compound; space group; method; result
Mn5Ni; P-62m; MACE-MPA-0 (machine-learned potential); "C44 44.04 GPa; ν_H 0.278; aggregate compressional wave velocity V_P 5.095 km s⁻¹; transverse acoustic velocity v_T in polycrystalline form 2.825 km s⁻¹; elastic Debye temperature θ_D 419.8 K"
MnFe2Ni3; P4/mmm; PET-OMat-S (machine-learned potential); "C44 117.8 GPa; ν_H 0.287"